Formula	Symmetry	Method	Remark	net magnetic moment μ [μ_B/atom]
CoAg6Al2	I4/mmm	r2SCAN	the magnetic order is undecided	0.1
Be₂SnGeAs₄	P222₁	r2SCAN+rVV10	-	0.0
Tl₄ZrO₄	P1̄	r2SCAN	-	0.0
Rb2Hf6C3O6	P21/c	r2SCAN	-	0.0
CsZr₃ON₃	Pmn2₁	r2SCAN	-	0.0
Sn₄Se₉	P3̄m1	r2SCAN+rVV10	the magnetic order is undecided	0.0
In₂SiB₆O₁₂	R3̄	r2SCAN	-	0.0
Ca3La2Cu6	R-3m	r2SCAN+rVV10	-	0.0
ordered Ta₀.₅Nb₁.₅O₃	R3̄	r2SCAN	-	0.0
La2Mg2Zn2HfWO12	P2/c	r2SCAN	-	0.0
La₂MgScSiN₅	P1̄	r2SCAN+rVV10	-	0.0
Cr3PtN	P-1	r2SCAN	-	0.0
Ag2In8As7Te3	Cm	r2SCAN	-	0.0
Li₂H₄TeO₆	C2/c	r2SCAN+rVV10	-	0.0
2H-CuScO2	P63/mmc	r2SCAN	-	0.0
Mn₂AlN₃	P3m1	r2SCAN+rVV10	-	0.0
Mg2RhPt2	I4/mmm	PBEsol	-	0.0
CaLaTa₄N₈	Amm2	r2SCAN	-	0.0
MgNi₈Pt₁₉Ag₆Au₂	P3̄m1	r2SCAN	the magnetic order is undecided	0.0
BiTa3Te5	Cm	r2SCAN+D4	-	0.0
Th₂GeC	R3̄m	r2SCAN	-	0.0
Hf₂Te	P4/nmm	r2SCAN	-	0.0
B2 TlCl	-	r2SCAN+rVV10	-	0.0
Zr₉Ta₇N₂₄	R3̄	r2SCAN	-	0.0
LaIrO₃	Pnma	r2SCAN	-	0.0
MoO₃	P4̄2₁c	r2SCAN+U	-	0.0
RbBaScMoO6	F-43m	r2SCAN	-	0.0
Ag₃Si₄H₄I₃	P1̄	r2SCAN	-	0.0
NaGaSi₂O₆	C2/c	r2SCAN	-	0.0
Ta₃Ga₂N	P4₁32	r2SCAN	-	0.0
KSc₁₂S₁₆	R3̄m	r2SCAN+rVV10	-	0.0
TlLa₄AlTiTa₄O₂₀	P2₁	r2SCAN	-	0.0